First-principles data

| Compound | Functional | Remark | Result |
|---|---|---|---|
| decomposition of surface-bound Al(CH3CH(CH2)CH3)(C5H5) into adsorbed Al(CH3CH(CH2)CH3) and cyclopentadienyl fragments on the (110) face of CoAl terminated by aluminum and cobalt | harmonic transition-state theory on r2SCAN+rVV10//rev-vdW-DF2 | the same calculation in rev-vdW-DF2 missed its lab check on barriers; the slab's lower magnetic state isn't used | log10 of the reverse rate constant in s⁻¹ at 300 °C, per site at unit coverages 9.5 |
| dissociation of adsorbed SiH3CH3 into SiH2CH3* and H* on Si-terminated NiSi2(111) | harmonic transition-state theory on RPBE//rev-vdW-DF2 | - | log10 of the reverse rate constant in s⁻¹ at 300 °C, per site at unit coverages 0.3; reactive sticking coefficient at 300 °C (log10) -11.6 |
| H-transfer step from adsorbed SiHCH3 to the Ni(111) surface, SiHCH3* → SiCH3* + H* | harmonic transition-state theory on optB88-vdW//rev-vdW-DF2 | the same calculation in rev-vdW-DF2 missed its lab check on barriers; a stray imaginary mode, so a lower structure may lie near; no saddle was found on the path | log10 of the reverse rate constant in s⁻¹ at 300 °C, per site at unit coverages 9.9 |
| Ti(NH3)F4(ads) → Ti(NH3)F3(ads) + F(ads) on TiN(100) with mixed N/Ti termination | harmonic transition-state theory on RPBE//rev-vdW-DF2 | a lower minimum than the products' lies just after the saddle | log10 of the reverse rate constant in s⁻¹ at 300 °C, per site at unit coverages 7.6 |